Computed values

MgGeSe2 [P-3m1] | vdW-DF3-opt2 | E_f -0.7 eV per atom
YPd2Al3 [P6/mmm], +1.5% biaxial strain in the (10-10) plane | PET-OMat-S (machine-learned potential) | atomic volume 18 A^3/atom
YScAg2Ge2 [P3m1] | BEEF-vdW | E_f -0.5 eV per atom
BaCaAg2As2 [P-3m1], +1% biaxial strain in the (11-20) plane | DFT (r2SCAN) | atomic volume 25 A^3/atom